Simulation summary

PBEsol gives the band of the Si-O stretch of O bonded to Hf and Si (mixed with the Hf-O stretch of O bonded to Hf and Si; one mode per cell) at the reacting site after the step O-HfCl3* + H2O2 → O-HfCl2(OOH)* + HCl (earlier: HfCl4 binds at O-H and loses Cl as HCl) on α-cristobalite SiO$_2$(101) with a single-silanol density of 4.9 nm⁻² (simulation cell of 1.6 nm²) (remark: such values missed their lab check in r2SCAN+rVV10; the product may have lower forms) an ω$_{harm}$ of 1002 cm^-1.
r2SCAN+rVV10 predicts that the band of the antisymmetric Hf-O stretch of O bonded to two Hf (one mode per cell) at the reacting site before the step O-HfCl3* + H2O → O-HfCl2(OH)* + HCl (earlier: HfCl4 binds at O-H and loses Cl as HCl) on a-HfO$_2$ terminated by OH at an areal density of 6.7 nm⁻² (simulation cell of 1.2 nm²) (remark: such values missed their lab check in r2SCAN+rVV10; one small patch, and a learned potential made the glass) has an ω$_{harm}$ of 805 cm^-1 and a harmonic wavenumber ν̃ of the deuterated analogue (D instead of H) of 808 cm^-1.
rev-vdW-DF2 predicts that the band of the symmetric Mo-Si stretch of SiH bonded to four Mo (one mode per cell) at the reacting site after the step SiH2* → SiH* + H* (earlier: SiH4 dissociates at its bond to H, then the fragment gives H to the face) on clean Mo(110) (simulation cell of 1.1 nm²) (remark: such values missed their lab check in r2SCAN+rVV10; the product may have lower forms) has an ω$_{harm}$ of 387 cm^-1.
rev-vdW-DF2 gives the band of the O-H stretch of weakly hydrogen-bonded OH bonded to Ga (one mode per cell) at the reacting site before the step O-SiH2(NHtBu)* + H2O → O-SiH2(OH)* + tBuNH2 (earlier: SiH2(NHtBu)2 binds at O-H and loses NHtBu as tBuNH2) on a-InGaZnO$_4$ terminated by OH at an areal density of 6.9 nm⁻² (simulation cell of 1.2 nm²) (remark: such values missed their lab check in r2SCAN+rVV10; one small patch, and a learned potential made the glass) an ω$_{harm}$ of 3683 cm^-1.
HSE06 at r2SCAN's lattice gives the magnesium–manganese complex (Mg$_\text{Ga}$–Mn$_\text{Ga}$) in gallium nitride (charge -1, Cs symmetry, local vibrational mode: the 2nd highest of 4, in a phonon gap) (remark: its lab check passed, but had no case like this) a harmonic vibrational wavenumber of 372 cm^-1.
PBEsol at r2SCAN's lattice gives the beryllium–vacancy complex (Be$_\text{Ga}$–V$_\text{As}$) in gallium arsenide (charge 0, Cs symmetry, local vibrational mode: the highest of 3) a harmonic frequency calculated in the 64-atom host supercell with one k-point of 563 cm^-1.
r2SCAN+rVV10 predicts that the band of the antisymmetric Si-O stretch of O bonded to C and Si (mixed with the O-C stretch of CH3 bonded to O; one mode per cell) at the reacting site after the step Si-H* + Si(nPr)(OMe)3 → Si-Si(nPr)(OMe)2* + MeOH on Si(100)-(2×1), with one H on each dimer atom (1.2 nm² cell) (remark: the product may have lower forms) has an ω$_{harm}$ of 811 cm^-1 and a harmonic wavenumber ν̃ of the deuterated analogue (D instead of H) of 773 cm^-1.
rev-vdW-DF2 predicts that the band of the antisymmetric C-H stretch of CH3 bonded to Pt (4 modes per cell) at the reacting site after the step Pt(MeCp)Me3 → Pt(MeCp)Me2* + Me* on Ru(0001) with 0.25 ML of O in hcp hollows, (2×2) (simulation cell of 1.0 nm²) (remark: such values missed their lab check in r2SCAN+rVV10; the product may have lower forms) has an intensity-weighted ⟨ν̃_harm⟩ of 3017 cm^-1.
r2SCAN+rVV10 predicts that the band of the wag of NH2 bonded to Hf and Si (mixed with the twist of NH2 bonded to Hf and Si; the higher in wavenumber of 2 such; one mode per cell) at the reacting site before the step N-HfCl(NH2)2* + NH3 → N-Hf(NH2)3* + HCl (earlier: HfCl4 binds at N-H and loses Cl as HCl, then NH3 replaces the grafted group's Cl with NH2, releasing HCl (twice)) on (0001) face of beta-Si$_3$N$_4$ carrying 6.0 NH$_2$ sites and 6.0 NH sites per nm² (simulation cell of 1.5 nm²) (remark: such values missed their lab check in r2SCAN+rVV10) has an ω$_{harm}$ of 975 cm^-1.
HSE06 at r2SCAN's lattice gives the carbon–yttrium complex (C$_\text{Al}$–Y$_\text{Al}$) in alpha-alumina (charge -1, C1 symmetry, local vibrational mode: the 2nd highest of 2 found about its light atoms) (remark: its lab check passed, but had no case like this; the structure may be metastable in r2SCAN; may lie within the host's longitudinal optical band) a harmonic vibrational wavenumber of 936 cm^-1.
r2SCAN predicts that the phosphorus–phosphorus complex (P$_\text{Si}$–P$_\text{Si}$) in orthorhombic disilicon dinitride oxide (Cmc2$_1$, no. 36) (charge -2, C1 symmetry, local vibrational mode: the highest of 2, mainly a stretch of N-P) (remark: its lab check passed, but had no case like this) has a harmonic vibrational wavenumber of 1329 cm^-1 and a ν̃_harm (¹⁴N → ¹⁵N at an N 1.53 Å from the defect P) of 1297 cm^-1.
rev-vdW-DF2 predicts that the band of the wag of SH2 bonded to Zn (mixed with the rock of SH2 bonded to Zn; the higher in wavenumber of 2 such; one mode per cell) at the reacting site before the step S-H* + HfCl4 → S-HfCl3* + HCl on zinc-blende ZnS(110), with one H2S for each top Zn, a third of them split into SH and H (1.2 nm² cell) has an ω$_{harm}$ of 610 cm^-1.